DFT results

r2SCAN meta-GGA gives MoOsBe in Ima2 a modulus of elasticity in shear of 164 GPa and an E-modulus of 415 GPa.
r2SCAN meta-GGA gives Sc5SbSe4 in Immm a modulus of elasticity in shear of 44 GPa and an E-modulus of 113 GPa.
r2SCAN meta-GGA gives LaIr2O6 in P-31m a modulus of elasticity in shear of 43 GPa and an E-modulus of 119 GPa.
r2SCAN meta-GGA gives Mn2Fe6AuN9 in R-3m a modulus of elasticity in shear of 61 GPa and an E-modulus of 162 GPa.
r2SCAN meta-GGA gives LiBeVO4 in R3 a modulus of elasticity in shear of 43 GPa and an E-modulus of 111 GPa.
r2SCAN+rVV10 predicts that PbTiSnO6 in Pca2_1 has a modulus of elasticity in shear of 76 GPa and an E-modulus of 199 GPa.
r2SCAN+rVV10 gives K2BiS2 in P-1 a modulus of elasticity in shear of 9 GPa and an E-modulus of 22 GPa.
r2SCAN+rVV10 gives Ag4AlTe2I3 in I-4m2 a modulus of elasticity in shear of 7 GPa and an E-modulus of 21 GPa.
r2SCAN meta-GGA predicts that Cr2VBO6 in P2_1/c has a modulus of elasticity in shear of 114 GPa and an E-modulus of 290 GPa.
r2SCAN meta-GGA predicts that Ni4Cu7Ga in P6_3 has a modulus of elasticity in shear of 68 GPa and an E-modulus of 181 GPa.
r2SCAN+rVV10 gives Bi3InS6 in P21/m a modulus of elasticity in shear of 23 GPa and an E-modulus of 60 GPa.
r2SCAN meta-GGA gives Sc2In2N in R-3m a modulus of elasticity in shear of 38 GPa and an E-modulus of 101 GPa.
r2SCAN meta-GGA predicts that Sc3Ni in Pnma has a modulus of elasticity in shear of 26 GPa and an E-modulus of 69 GPa.
r2SCAN+rVV10 predicts that Cs2MgI2Cl2 in I4/mmm has a modulus of elasticity in shear of 7 GPa and an E-modulus of 19 GPa.
r2SCAN meta-GGA gives Rh7AsP3 in R3m a modulus of elasticity in shear of 76 GPa and an E-modulus of 202 GPa.
r2SCAN meta-GGA gives Zr10C9 in C2/c a modulus of elasticity in shear of 158 GPa and an E-modulus of 377 GPa.
r2SCAN meta-GGA gives W3Al in P4/nmm a modulus of elasticity in shear of 126 GPa and an E-modulus of 324 GPa.
r2SCAN meta-GGA predicts that Pt4HgSn7 in P-43m has a modulus of elasticity in shear of 28 GPa and an E-modulus of 77 GPa.
r2SCAN+rVV10 predicts that Ba2TiGeO6 in Pm-3m has a modulus of elasticity in shear of 124 GPa and an E-modulus of 304 GPa.
r2SCAN meta-GGA predicts that α-Ta5Si3 has a modulus of elasticity in shear of 124 GPa and an E-modulus of 315 GPa.
DFT (PBEsol) gives SrGeO3 in Ia-3 a modulus of elasticity in shear of 57 GPa and an E-modulus of 147 GPa.
r2SCAN+rVV10 gives CaYSi2Te6 in P312 a modulus of elasticity in shear of 8 GPa and an E-modulus of 22 GPa.
r2SCAN meta-GGA gives Ag2Pt2O7 in Fd-3m a modulus of elasticity in shear of 83 GPa and an E-modulus of 216 GPa.
r2SCAN meta-GGA predicts that Ni13Ir8Al2B6 in Fm-3m has a modulus of elasticity in shear of 63 GPa and an E-modulus of 175 GPa.
r2SCAN+rVV10 gives Sn3O4F4 in Pbcn a modulus of elasticity in shear of 43 GPa and an E-modulus of 106 GPa.
r2SCAN meta-GGA predicts that NiPd3 in P-3m1 has a modulus of elasticity in shear of 63 GPa and an E-modulus of 169 GPa.
DFT-LDA gives SrZnSi in P6_3/mmc a modulus of elasticity in shear of 42 GPa and an E-modulus of 103 GPa.
r2SCAN+rVV10 predicts that Ca3EuSe2S2 in I4/mmm has a modulus of elasticity in shear of 40 GPa and an E-modulus of 97 GPa.
r2SCAN meta-GGA gives Bi2Zr5O13 in P2_1/c a modulus of elasticity in shear of 60 GPa and an E-modulus of 153 GPa.
r2SCAN meta-GGA predicts that BaAu4In4 in P4_2/nmc has a modulus of elasticity in shear of 13 GPa and an E-modulus of 37 GPa.
r2SCAN meta-GGA predicts that CdV2O4(OH)2 in Pnma has a modulus of elasticity in shear of 42 GPa and an E-modulus of 108 GPa.
r2SCAN+rVV10 predicts that ordered Mg0.5Zn0.5GaAlTeSe3 in P2 has a modulus of elasticity in shear of 23 GPa and an E-modulus of 59 GPa.